First-principles data

1. gaseous Hf(OMe)4(OMe2): PBE0-D3(BJ) molecular dipole moment 1.33 D, HOMO energy level -7.15 eV, calculated E_LUMO − E_HOMO 6.90 eV, zero-point vibrational energy 648.4 kJ mol⁻¹, absolute entropy at 298 K (standard state) 650 J/(mol K), harmonic vibrational frequency of the most intense IR band 1199 cm-1
2. gaseous Te(NMe2), name: (dimethylamido)tellurium: ωB97M-V without VV10//ωB97X-D3(BJ) electric dipole moment 1.99 D
3. gaseous RuO2(HCOO)(OH): ωB97X-D3(BJ) electric dipole moment 2.63 D
4. gaseous SnCl(NH2), name: amidochlorotin: ωB97M-V without VV10//ωB97X-D3(BJ) electric dipole moment 3.10 D
5. isolated neutral P–Fe diatomic system, lowest electronic state found, positive if the Fe end is positive: scalar-relativistic r2SCAN electric dipole moment at an internuclear distance of 1.1 Å -1.37 D, electric dipole moment at an internuclear distance of 1.2 Å 0.24 D, electric dipole moment at an internuclear distance of 1.3 Å 0.06 D, electric dipole moment at an internuclear distance of 1.4 Å 0.56 D, electric dipole moment at an internuclear distance of 1.5 Å 0.96 D, electric dipole moment at an internuclear distance of 1.6 Å 1.33 D
6. isolated neutral Fe–I diatomic system, lowest electronic state found, positive if the I end is positive: scalar-relativistic r2SCAN electric dipole moment at an internuclear distance of 1.3 Å -0.78 D, electric dipole moment at an internuclear distance of 1.4 Å -1.37 D, electric dipole moment at an internuclear distance of 1.5 Å -1.71 D, electric dipole moment at an internuclear distance of 1.6 Å -1.95 D, electric dipole moment at an internuclear distance of 1.8 Å -2.40 D, electric dipole moment at an internuclear distance of 2 Å -2.91 D
7. an isolated pair of neutral Lu and Au atoms, lowest electronic state found, positive if the Au end is positive: scalar-relativistic r2SCAN electric dipole moment at an internuclear distance of 1.6 Å 1.00 D, electric dipole moment at an internuclear distance of 1.8 Å 0.37 D, electric dipole moment at an internuclear distance of 2 Å -0.07 D, electric dipole moment at an internuclear distance of 2.2 Å -0.56 D
8. gaseous GeF4(OH2), name: aquatetrafluorogermanium: ωB97M-V without VV10//ωB97X-D3(BJ) electric dipole moment 4.56 D
9. gaseous PtCp(OH), name: (cyclopentadienyl)(hydroxo)platinum: ωB97M-V without VV10//ωB97X-D3(BJ) electric dipole moment 3.49 D
10. gaseous AlH3, name: aluminium trihydride: ωB97M-V without VV10//ωB97X-D3(BJ) electric dipole moment 0.00 D
11. gaseous ZnH(SH): PBE0-D3(BJ) molecular dipole moment 1.18 D, HOMO energy level -7.35 eV, calculated E_LUMO − E_HOMO 6.53 eV, zero-point vibrational energy 39.6 kJ mol⁻¹, absolute entropy at 298 K (standard state) 268 J/(mol K), harmonic vibrational frequency of the most intense IR band 1990 cm-1
12. gaseous SiI4, name: silicon tetraiodide: ωB97M-V without VV10//ωB97X-D3(BJ) electric dipole moment 0.00 D